First-principles data

We ran DFT-r2SCAN on ordered AlP₀.₆As₀.₄ (R3m) (remark: without LO-TO splitting) and found that its highest phonon wavenumber at q = 0 (without LO–TO splitting) is 464 cm-1.
We ran DFT-r2SCAN on CuNi₂Pt₂Ru₃ (Fmmm) ((001)-plane biaxial strain: -1%) and found that its volume is 13.0 Å3/atom.
We ran DFT-PBEsol on AlAs₂Ga₄P₃ (R3m) (remark: doubtful) and found that its one-third of the trace of the high-frequency dielectric tensor is 11.08 and its orientationally averaged refractive index in the long-wavelength limit is 3.328.
We ran DFT (LDA) on Ag₂Al₂BaMg (P3̄m1) and found that its E_form is -0.26 eV per atom.
We ran Hartree-Fock on CdIn₂O₆Zn₂ (R3m) and found that its minimum optical phonon frequency ω_min at the Γ point (imaginary modes negative) is 52.15 cm-1.
When Ni₂SnZr₂ (Cmmm) is calculated with MACE-MPA-0 (machine-learned potential), the minimum optical phonon frequency ω_min at the Γ point (imaginary modes negative) is 65.44 cm-1.
When Cl₆Fr₂InTl₃ (Amm2) is calculated with DFT-HSE06, the calculated Eg is 3.41 eV.
When CuRu (I4₁/amd) is calculated with r2SCAN+SOC, the average DOS within approximately ±0.2 eV of the Fermi level is 0.982 states/eV per atom and the average vF is 3.273 10⁵ m/s.
We ran rev-vdW-DF2 on ordered Mo₀.₇₅W₀.₂₅Te₂ (P6̄m2) and found that its E_form is -0.14 eV per atom.
We ran r2SCAN+SOC on CW₂Zr (P6₃/mmc) and found that its volume is 15.0 Å3/atom.
When C54 Ge₂Ti is calculated with DFT-r2SCAN (remark: without LO-TO splitting), the highest phonon wavenumber at q = 0 (without LO–TO splitting) is 314 cm-1.
When AgAlS₂ (R3̄m) is calculated with DFT-r2SCAN, the minimum optical phonon frequency ω_min at the Γ point (imaginary modes negative) is 68.00 cm-1.